Computed values

According to DFT (LDA), wurtzite AlN with Sc on 8.33% of the cation sites ((0001) film at +2% biaxial strain, one quasi-random Al44Sc4N48 cell) (remark: not checked against measurements) has a static permittivity perpendicular to c (at fixed strain) of 8.83 and a static permittivity along c (at fixed strain) of 11.19.
At the r2SCAN+rVV10 level, NH adsorbed on α-quartz SiO2(0001) with 9.7 geminal silanols per nm² (coverage 0.70 per nm², intact) (remark: at best metastable, as a reacted form is lower in r2SCAN+rVV10) shows a shortest bond from adsorbate N to surface Si of 1.84 Å, a shortest bond from adsorbate N to surface O of 1.54 Å, a shortest hydrogen bond (O-H···N, from the surface's H to the acceptor) of 1.72 Å and a largest change in N-H bond length on adsorption of -0.019 Å.
At the DFT (r2SCAN) level, an O atom (bonded to 1 In, 1 Ga and 2 Zn; 3.44 Å from the defect) at interstitial H (charge -1; as H on metal; nearest metals In at 1.8 Å, Zn at 2.7 Å, Zn at 2.7 Å, Ga at 2.9 Å and Ga at 3.3 Å) in low-density amorphous InGaZnO₄ (5.24 g/cm³) (remark: not checked against measurements; a learned potential made the glass; usually not the lowest form at this charge; without the cell's charged background, about 0.2 eV higher per unit of positive charge; with the core hole its sign may differ) shows an initial-state O 1s binding-energy shift (relative to its element's mean in the defect-free film) of 0.23 eV and an initial-state O 1s binding-energy shift (relative to the same atom without the defect) of -0.14 eV.
At the transition-state theory with Eckart tunneling on ωB97M-V//ωB97X-D3(BJ) level, the gas-phase abstraction Ru(EtCp)(dmpd) + CH3 → Ru(cyclo[C(CHCH3)CHCHCHCH])(dmpd) + CH4 (dmpd: 2,4-dimethylpentadienyl) (remark: not checked against measurements) shows a log10 of the rate constant in cm³ molecule⁻¹ s⁻¹ (100 °C, high-pressure limit) of -18.3, a log10 of the rate constant in cm³ molecule⁻¹ s⁻¹ (200 °C, high-pressure limit) of -17.4, a log10 of the rate constant in cm³ molecule⁻¹ s⁻¹ (300 °C, high-pressure limit) of -16.7 and a log10 of the rate constant in cm³ molecule⁻¹ s⁻¹ (400 °C, high-pressure limit) of -16.2.
According to DFT (r2SCAN), an O atom (bonded to 2 In and 1 Ga; to 3 In and 1 Ga without the defect; 3.77 Å from the defect) at interstitial H (charge -1; as a hydroxyl; nearest metals Ga at 2.4 Å, In at 2.4 Å, Zn at 2.5 Å, Zn at 2.7 Å and In at 3.1 Å) in amorphous phase of In-Ga-Zn-O with 2:2:1 cation stoichiometry (remark: not checked against measurements; a learned potential made the glass; metals trap two of the electrons, and in HSE06 such forms are almost never as stable as charge +1; includes a lasting rearrangement of the glass; without the cell's charged background, about 0.2 eV higher per unit of positive charge; with the core hole its sign may differ) has an initial-state O 1s binding-energy shift (relative to its element's mean in the defect-free film) of -0.15 eV and an initial-state O 1s binding-energy shift (relative to the same atom without the defect) of -0.43 eV.
According to DFT (r2SCAN), O trapped at a vacancy of Si in trimolybdenum silicide (Mo₃Si) (space group Pm3̄n, #223) (O-Mo coordination number 4, one Mo leaves its site to form the antisite Mo_Si, incl. vacancy formation, μ_O from O₂(g), μ_Si from the pure element) (remark: not checked against measurements) has a solution energy (without zero-point energy) of 2.11 eV and a solution energy (with zero-point energy) of 2.15 eV.
At the rev-vdW-DF2 level, the decomposition of surface-bound CH₃N(CH₂)CH₂CN(CH₃)CH₃ to surface-bound CH₃N(CH)CH₂CN(CH₃)CH₃ and hydrogen adatom on Co(0001) shows a C-H distance in the transition state (breaking bond) of 1.61 Å, a magnitude of the transition state's imaginary frequency (rigid slab) of 853 cm-1, a net Bader charge on the adsorbate in the transition state of -0.77 e and a zero-point correction to the forward barrier of -0.11 eV.
At the DFT-PBEsol level, Y2Ni2In (space group P4/mbm) (r2SCAN structure) shows a ballistic conductance per area (across the (001) plane) of 0.508 ×10¹⁵ S/m², a ballistic conductance per area (across the (100) plane) of 0.426 ×10¹⁵ S/m², a ballistic conductance per area (across the (110) plane) of 0.467 ×10¹⁵ S/m², a ballistic conductance per area (across the (101) plane) of 0.526 ×10¹⁵ S/m² and a ballistic conductance per area (across the (111) plane) of 0.541 ×10¹⁵ S/m².
At the r2SCAN on HSE06 geometries level, Ga on the As site in gallium arsenide (GaAs) (charge +1, spin 3/2, about Td symmetry, nucleus: As with 4 Ga at 2.44 to 2.47 Å, 4.03 Å from the atom with the most spin, mean of 12 alike) (remark: the ground state is unsure) shows a quadrupole coupling eQVzz/h of ⁷⁵As of 17.2 MHz and a net spin on the atom (in its Voronoi cell) of 0.059 electrons.
At the rev-vdW-DF2 level, cod adsorbed on Rh(111) (cod: 1,5-cyclooctadiene) shows a shortest bond from adsorbate C to surface Rh of 2.17 Å, a shortest bond from adsorbate H to surface Rh of 2.01 Å and a longest C-C bond length within the adsorbate of 1.53 Å.
According to DFT (r2SCAN), LaOsGe3 (space group I4mm) (r2SCAN structure) has a mean Fermi velocity of 5.65 ×10⁵ m/s.
At the PBE0-D3(BJ)//ωB97X-D3(BJ) level, the gas-phase dissociative ionization e⁻ + SnMe3(CH2tBu) → SnMe3⁺ + CH2tBu + 2 e⁻ (remark: not checked against measurements) shows a thermochemical threshold energy at 0 K of 9.06 eV.
At the DFT (r2SCAN) level, O-site F in amorphous In-Ga mixed oxide ([In]:[Ga] = 1:2) (charge state +1, fluoride ion, F–Ga bond lengths 1.96, 2.04 and 2.20 Å) (remark: a learned potential made the glass) shows a highest harmonic wavenumber of the defect's atoms, with the host held of 427 cm-1 and a Bader charge of that F of -0.81 e.
According to HSE06 ΔSCF on r2SCAN geometries, the complex formed by a Ta-for-Sn substitution and an Al-for-Sn substitution in rutile tin dioxide (space group P4₂/mnm, #136) (charge 0, atom: Al with 6 O at 1.91 to 2.08 Å, part of the defect) (remark: such values missed their lab check, which had only other elements) has a core-level Al 2p binding-energy shift (relative to Al on Sn's site at charge -1) of 0.74 eV.
According to harmonic transition-state theory on r2SCAN+rVV10//rev-vdW-DF2, the reaction Ru(cymene)(chd)* → Ru(cymene)* + chd* on Ru(0001) (chd: 1,3-cyclohexadiene, cymene: p-cymene) (remark: the same calculation in rev-vdW-DF2 missed its lab check on barriers; the path may rise further; only an estimate, as no saddle converged) has a log10 of the forward rate constant in s⁻¹ (200 °C) of 0.6, a log10 of the forward rate constant in s⁻¹ (300 °C) of 2.8, a log10 of the forward rate constant in s⁻¹ (400 °C) of 4.3, a log10 of the backward rate constant in s⁻¹ (300 °C, per site at unit coverages) of -20.4 and a log10 of the reaction probability per collision from the gas (300 °C) of 0.0.
According to ωB97M-V//ωB97X-D3(BJ), gaseous RhOI2 (name: diiodooxorhodium) (remark: not checked against measurements) has a vertical ionization energy of 9.37 eV and an adiabatic electron affinity of 3.70 eV.
According to scalar-relativistic MP2, an isolated neutral K–Ta atom pair (pair energy minus the sum of the isolated-atom energies, lowest state found) (remark: not checked against measurements; lacks spin-orbit coupling, which matters here; less sure, as one determinant describes the pair poorly) has an interaction energy (2 Å apart) of 3.058 eV and an interaction energy (2.2 Å apart) of 1.583 eV.
According to r2SCAN+rVV10, NH₂ on p(2×2)-O/Ir(111), 0.25 ML O in fcc hollows (undissociated, 0.98 molecules/nm²) has a deformation energy of the surface of 0.37 eV, a deformation energy of the adsorbate of 0.04 eV, an interaction energy of the deformed adsorbate and surface of -3.18 eV, a nonlocal dispersion term of the adsorption energy of -0.20 eV, a zero-point energy change on adsorption of 0.23 eV and a highest harmonic wavenumber of the adsorbate of 3524 cm-1.
According to harmonic transition-state theory on RPBE//rev-vdW-DF2, the dissociation of adsorbed Cu(CH₃C(O)CHC(CH₂)O) into adsorbed Cu and adsorbed CH₃C(O)CHC(CH₂)O on Al-terminated θ-CuAl₂(001) (remark: the surface itself rearranges) has a log10 of the backward rate constant in s⁻¹ (300 °C, per site at unit coverages) of 8.0.
According to r2SCAN+rVV10, barium-doped HfO₂ in the polar Pca2_1 phase, Ba on 3.12% of cation sites with compensating V_O on 1.56% of O sites (film orientation (001), biaxial strain -2%, one Hf₃₁BaO₆₃ SQS, switching path: uniform, polar ↔ spacer layer swap) has a mean travel of the anions relative to the cations of 0.569 Å and an effective charge of an anion over its travel of -2.02 e.
At the r2SCAN molecular dynamics level, the recoil ejection of F from the surface of rearranged form of fluorinated β-Ga2O3(010), with terminal F and bridging F (outward normal impulse on an outermost fluorine atom bound to 1 surface gallium atom, recoil energy 5.731 eV, one trajectory in a 1.37 nm² simulation cell at 0 K) shows a gain in potential energy (at 7.49 fs) of 1.75 eV, a gain in potential energy (at 17.21 fs) of 3.55 eV, a gain in potential energy (at 31 fs) of 4.51 eV, a gain in potential energy (at 48.72 fs) of 5.01 eV and a gain in potential energy (at 69.72 fs) of 5.26 eV.
According to a mean-field microkinetic model on RPBE//rev-vdW-DF2 (worse than guessing on published processes), thermal ALD of Mo on Mo(110) from MoCp(CO)2(NO), then O3, then H2 (doses: 10 Pa for 2 s then 100 Pa for 10 s then 100 Pa for 10 s, with 5 s purges) (remark: this model missed its lab check; the model has no sink for the precursor's carbon, so any that stays limits growth; no sign that the precursor is stable; saturation is unsure, as dense layers rebuild the surface) has a highest temperature of the ALD window (scanned from 50 to 400 °C) of 400 °C.
At the r2SCAN+rVV10 level, the reaction Ru(tmm)(CO)3 → C7H5O3Ru* + H* (by C-H scission; Ru(tmm)(CO)3 = tricarbonyl(trimethylenemethane)ruthenium) at a full inhibitor layer of ethanol (bound by EtOH → C2H5O* + ½ H2; 6.7 per nm²), less one molecule per cell, on clean tungsten (110) surface (1.48 nm² surface unit cell) (remark: other bonds change too; the inhibitors move aside, over an unknown barrier; the reference layer relaxed to a lower form) shows a Bader charge of the reacting C atom at the transition state of -0.80 e and a Bader charge of the reacting H atom at the transition state of -0.14 e.
At the optB88-vdW//rev-vdW-DF2 level, the conversion of adsorbed Ti(NH)Cl₄ to adsorbed Ti(HCl)NCl₃ on the N/Ti-terminated TiN(100) surface (remark: the same calculation in rev-vdW-DF2 missed its lab check; no saddle was found on the path) shows an energy of the proposed path's top above the adsorbed reactant of 1.43 eV.
At the rev-vdW-DF2//r2SCAN+rVV10 level, the reaction Hf(OtBu)4 → Hf(OtBu)3* + OtBu* (Hf(OtBu)4 = tetrakis(tert-butoxo)hafnium) at a full inhibitor layer of acetylacetone (enol) (bound by Hacac → C5H7O2* + ½ H2; 2.7 per nm²), less one molecule per cell, on bare Cu(111) (1.48 nm² cell) (remark: not checked against measurements; an unconfirmed saddle; the inhibitors move aside, over an unknown barrier) shows a transition-state energy (relative to the separated reactants) of 0.04 eV, an activation barrier (from the adsorbed state) of 0.93 eV and a shift of the transition-state energy by the inhibitor (inhibited less uninhibited surface, each at its best site) of 0.38 eV.
According to DFT (r2SCAN), an excess chlorine atom in a-Ti₄₂Si₈N₅₀ (in one cell, at the highest saddle of the easiest endless path, with nearby atoms Si 2.08, Ti 2.35, Ti 2.67, Ti 2.73 Å away, without zero-point energy) (remark: not checked against measurements; the glass itself settled at a saddle, which makes this unsure; for H in metallic glasses such barriers are mostly above the measured ones; a learned potential made the glass) has an activation energy of permeation (per atom, from Cl2 gas) of 1.93 eV.
At the DFT (r2SCAN) level, an In atom (with a share of the trapped electrons; neighbours O at 2.01, 2.15 and 2.17 Å; nearest metal In at 2.73 Å; 5.79 Å from the defect) at interstitial H (charge -1; as a hydroxyl; nearest metals In at 2.6 Å, In at 2.7 Å, In at 2.8 Å, In at 2.9 Å and In at 3.0 Å) in In₂O₃ (amorphous) (remark: a learned potential made the glass; metals trap two of the electrons, and in HSE06 such forms are almost never as stable as charge +1; includes a lasting rearrangement of the glass) shows a gain of s electrons in the atom's sphere (relative to the same atom without the defect) of 0.14.
At the DFT (r2SCAN) level, the H_O substitution in the TaN(001)/amorphous HfO₂/TaN(001) sandwich containing 4.8 extra O per nm² (interface #1, 1.9 Å from the electrode's outermost atomic layer, first shell of 2 Hf and 1 Ta, 8.0×10¹³/cm²) (remark: one site in one model; the defect moves or rebonds away from this site; not checked against measurements) shows a formation energy at the electrode's Fermi level (against H2 molecules and O2 molecules) of 3.92 eV.
According to r2SCAN+rVV10//rev-vdW-DF2, OH adlayer on the Ni(111) surface (0.85 nm² surface supercell) (remark: not checked against measurements) has a mean formation energy per adsorbate (1.2 per nm², against H2O(g) and H2(g)) of -0.72 eV.
At the ωB97M-V without VV10//ωB97X-D3(BJ) level, gaseous TeMe(SiH3) (name: methyl(silyl)tellurium) (remark: not checked against measurements) shows a mean static electronic polarizability of 12.7 Å³.
At the HSE06 on r2SCAN geometries level, an In atom (with a share of the trapped electrons; neighbours O at 2.12, 2.24, 2.30, 2.47 and 2.52 Å; nearest metal In at 3.07 Å; 2.64 Å from the defect) at interstitial H (charge -1; as a hydroxyl; nearest metals In at 2.3 Å, Zn at 2.5 Å, In at 2.6 Å, Zn at 2.8 Å and In at 2.9 Å) in amorphous phase of In-Ga-Zn-O with 4:2:3 cation stoichiometry (remark: such values missed their lab check, which had only other elements; a learned potential made the glass; metals trap two of the electrons, and in HSE06 such forms are almost never as stable as charge +1; includes a lasting rearrangement of the glass) shows a quadrupole coupling C_Q of ¹¹⁵In of -272 MHz and a field-gradient asymmetry η of 0.20.
According to HSE06 (relaxed in HSE06), the nitrogen-on-oxygen substitutional defect in amorphous indium-gallium-zinc oxide (In:Ga:Zn molar ratio of 2:3:1) (nearest neighbors of the original O atom: Ga (1.91 Å), Zn (1.95 Å), Zn (1.98 Å), In (2.20 Å)) (remark: a learned potential made the glass; not checked against measurements, and a related check on crystals missed; one site in one model) has a transition level below conduction band (0/-1) of 1.48 eV and a transition level above valence band (0/-1) of 1.36 eV.